Simulation summary

compound	space group	system	method	remark	result
beta-gallium oxide	-	pair made of a Ca atom occupying a Ga lattice site and a H interstitial defect, Ga site type: 6 × O at mean 2.00 Å, spin polarization 1 μB at q = +1 and 0 μB at q = 0	HSE06	such values missed their lab check	energy of the effective phonon mode at charge +1, 1D configuration coordinate for the +1/0 transition 29 meV; Franck–Condon shift dFC in charge state 0, from the geometry of charge state +1 1.31 eV; mean number of phonons emitted (Huang–Rhys factor) on relaxing in charge state 0 from the charge +1 geometry 33; energy of the effective phonon mode at charge 0, 1D configuration coordinate for the +1/0 transition 35 meV; emission FWHM at 0 K for electron capture in charge state +1 0.57 eV
rutile titanium dioxide	P4₂/mnm	Y atom occupying a Ti lattice site, total spin moment of 1 μB in the 0 charge state and 0 μB in the -1 charge state	HSE06	depends on the cell's size; such values missed their lab check	energy of the effective phonon mode at charge 0, 1D configuration coordinate for the 0/-1 transition 31 meV; Franck–Condon shift dFC in charge state -1, from the geometry of charge state 0 1.41 eV; mean number of phonons emitted (Huang–Rhys factor) on relaxing in charge state -1 from the charge 0 geometry 36; energy of the effective phonon mode at charge -1, 1D configuration coordinate for the 0/-1 transition 34 meV; emission FWHM at 0 K for electron capture in charge state 0 0.57 eV
zincblende silicon carbide	-	Ga atom occupying a Si lattice site, total spin moment of 1 μB in the 0 charge state and 0 μB in the -1 charge state	HSE06	such values missed their lab check	energy of the effective phonon mode at charge 0, 1D configuration coordinate for the 0/-1 transition 42 meV; Franck–Condon shift dFC in charge state -1, from the geometry of charge state 0 0.35 eV; mean number of phonons emitted (Huang–Rhys factor) on relaxing in charge state -1 from the charge 0 geometry 5.3; energy of the effective phonon mode at charge -1, 1D configuration coordinate for the 0/-1 transition 57 meV; emission FWHM at 0 K for electron capture in charge state 0 0.39 eV
beta-silicon nitride	-	pair made of a C atom occupying a Si lattice site and a Ti atom occupying a Si lattice site, total magnetic moment 1 μB for q = +1 and 0 μB for q = 0, metastable configuration at q = +1	DD-r2SCAN	such values missed their lab check	energy of the effective phonon mode at charge +1, 1D configuration coordinate for the +1/0 transition 57 meV; Franck–Condon shift dFC in charge state 0, from the geometry of charge state +1 0.92 eV; mean number of phonons emitted (Huang–Rhys factor) on relaxing in charge state 0 from the charge +1 geometry 13; energy of the effective phonon mode at charge 0, 1D configuration coordinate for the +1/0 transition 65 meV; emission FWHM at 0 K for electron capture in charge state +1 0.63 eV
monoclinic ZrO2	P21/c	Cu on Zr's site, net spin 3 μB at charge +2 and 2 μB at charge +1	DD-r2SCAN	the same atoms are lower as another defect; the spin is unsure; such values missed their lab check	energy of the effective phonon mode at charge +2, 1D configuration coordinate for the +2/+1 transition 33 meV; Franck–Condon shift dFC in charge state +1, from the geometry of charge state +2 1.34 eV; mean number of phonons emitted (Huang–Rhys factor) on relaxing in charge state +1 from the charge +2 geometry 32; energy of the effective phonon mode at charge +1, 1D configuration coordinate for the +2/+1 transition 37 meV; emission FWHM at 0 K for electron capture in charge state +2 0.58 eV
gallium arsenide	-	pair made of a vacant As site and a H interstitial defect, total spin moment of 1 μB in the +1 charge state and 0 μB in the 0 charge state	DD-r2SCAN	one charge is never the lowest (negative U); one vibration describes it poorly; such values missed their lab check	energy of the effective phonon mode at charge +1, 1D configuration coordinate for the +1/0 transition 10 meV; mean number of phonons emitted (Huang–Rhys factor) on relaxing in charge state 0 from the charge +1 geometry 52; energy of the effective phonon mode at charge 0, 1D configuration coordinate for the +1/0 transition 15 meV; emission FWHM at 0 K for electron capture in charge state +1 0.11 eV
zinc selenide	-	vacant Se site, total spin moment of 1 μB in the +1 charge state and 0 μB in the 0 charge state	DD-r2SCAN	one charge is never the lowest (negative U); one vibration describes it poorly; such values missed their lab check	energy of the effective phonon mode at charge +1, 1D configuration coordinate for the +1/0 transition 8 meV; mean number of phonons emitted (Huang–Rhys factor) on relaxing in charge state 0 from the charge +1 geometry 100; energy of the effective phonon mode at charge 0, 1D configuration coordinate for the +1/0 transition 13 meV; emission FWHM at 0 K for electron capture in charge state +1 0.19 eV
alpha-alumina	-	C atom occupying an Al lattice site, total spin moment of 1 μB in the +2 charge state and 0 μB in the +1 charge state	r2SCAN	such values missed their lab check	energy of the effective phonon mode at charge +2, 1D configuration coordinate for the +2/+1 transition 46 meV; Franck–Condon shift dFC in charge state +1, from the geometry of charge state +2 1.05 eV; mean number of phonons emitted (Huang–Rhys factor) on relaxing in charge state +1 from the charge +2 geometry 14; energy of the effective phonon mode at charge +1, 1D configuration coordinate for the +2/+1 transition 62 meV; emission FWHM at 0 K for electron capture in charge state +2 0.73 eV
low quartz (silica)	-	pair made of a Zr atom occupying a Si lattice site and an O interstitial, total spin moment of 2 μB in the +2 charge state and 1 μB in the +1 charge state	HISS	it has rearranged away from the named sites; one vibration describes it poorly; such values missed their lab check	energy of the effective phonon mode at charge +2, 1D configuration coordinate for the +2/+1 transition 28 meV; mean number of phonons emitted (Huang–Rhys factor) on relaxing in charge state +1 from the charge +2 geometry 56; energy of the effective phonon mode at charge +1, 1D configuration coordinate for the +2/+1 transition 34 meV
rutile tin dioxide	-	Ca atom occupying a Sn lattice site, total spin moment of 3 μB in the +1 charge state and 2 μB in the 0 charge state	DD-r2SCAN	the spin is unsure; such values missed their lab check	energy of the effective phonon mode at charge +1, 1D configuration coordinate for the +1/0 transition 28 meV; Franck–Condon shift dFC in charge state 0, from the geometry of charge state +1 1.33 eV; mean number of phonons emitted (Huang–Rhys factor) on relaxing in charge state 0 from the charge +1 geometry 36; energy of the effective phonon mode at charge 0, 1D configuration coordinate for the +1/0 transition 32 meV; emission FWHM at 0 K for electron capture in charge state +1 0.54 eV
antiferrodistortive strontium titanate	-	Mg atom occupying a Ti lattice site, total spin moment of 1 μB in the -1 charge state and 0 μB in the -2 charge state	DD-r2SCAN	one charge is never the lowest (negative U); depends on the cell's size; may include a distortion of the host itself; such values missed their lab check	energy of the effective phonon mode at charge -1, 1D configuration coordinate for the -1/-2 transition 30 meV; Franck–Condon shift dFC in charge state -2, from the geometry of charge state -1 1.32 eV; mean number of phonons emitted (Huang–Rhys factor) on relaxing in charge state -2 from the charge -1 geometry 34; energy of the effective phonon mode at charge -2, 1D configuration coordinate for the -1/-2 transition 33 meV; emission FWHM at 0 K for electron capture in charge state -1 0.57 eV
ceria (CeO2)	Fm-3m	Sc on Ce's site, net spin 2 μB at charge +1 and 1 μB at charge 0	DD-r2SCAN	the same atoms are lower as another defect; such values missed their lab check	energy of the effective phonon mode at charge +1, 1D configuration coordinate for the +1/0 transition 30 meV; Franck–Condon shift dFC in charge state 0, from the geometry of charge state +1 1.30 eV; mean number of phonons emitted (Huang–Rhys factor) on relaxing in charge state 0 from the charge +1 geometry 37; energy of the effective phonon mode at charge 0, 1D configuration coordinate for the +1/0 transition 32 meV
ordered Hf₀.₅Zr₀.₅O₂	Pc	pair made of a Mg atom occupying a Hf lattice site and a H interstitial defect, total spin moment of 0 μB in the +1 charge state and 1 μB in the 0 charge state	DD-r2SCAN	one charge is never the lowest (negative U); one vibration describes it poorly; such values missed their lab check	energy of the effective phonon mode at charge +1, 1D configuration coordinate for the +1/0 transition 76 meV; energy of the effective phonon mode at charge 0, 1D configuration coordinate for the +1/0 transition 35 meV
IGZO	P2/m	pair made of a Li atom occupying a Zn lattice site and a Li atom occupying a Zn lattice site, no cation disorder, net spin moment per supercell 1 μB in charge state +1 and 0 μB in charge state 0	DD-r2SCAN	such values missed their lab check	energy of the effective phonon mode at charge +1, 1D configuration coordinate for the +1/0 transition 24 meV; Franck–Condon shift dFC in charge state 0, from the geometry of charge state +1 1.40 eV; mean number of phonons emitted (Huang–Rhys factor) on relaxing in charge state 0 from the charge +1 geometry 46; energy of the effective phonon mode at charge 0, 1D configuration coordinate for the +1/0 transition 27 meV; emission FWHM at 0 K for electron capture in charge state +1 0.46 eV
CuAu-I ordered In₀.₅Ga₀.₅As	P4̄m2	Cr atom occupying a Ga lattice site, total spin moment of 3 μB in the 0 charge state and 4 μB in the -1 charge state	HISS	such values missed their lab check	energy of the effective phonon mode at charge 0, 1D configuration coordinate for the 0/-1 transition 13 meV; Franck–Condon shift dFC in charge state -1, from the geometry of charge state 0 0.16 eV; mean number of phonons emitted (Huang–Rhys factor) on relaxing in charge state -1 from the charge 0 geometry 12; energy of the effective phonon mode at charge -1, 1D configuration coordinate for the 0/-1 transition 13 meV; emission FWHM at 0 K for electron capture in charge state 0 0.11 eV
rutile germanium dioxide	P4₂/mnm	N atom occupying an O lattice site, total magnetic moment 0 μB for q = +5 and 1 μB for q = +4, metastable configuration at q = +5	r2SCAN	it has rearranged away from the named sites; the same atoms are lower as another defect; an unsure charge correction; one charge would lose its carrier to a band; such values missed their lab check	energy of the effective phonon mode at charge +5, 1D configuration coordinate for the +5/+4 transition 37 meV; Franck–Condon shift dFC in charge state +4, from the geometry of charge state +5 1.59 eV; mean number of phonons emitted (Huang–Rhys factor) on relaxing in charge state +4 from the charge +5 geometry 35; energy of the effective phonon mode at charge +4, 1D configuration coordinate for the +5/+4 transition 40 meV; emission FWHM at 0 K for electron capture in charge state +5 0.67 eV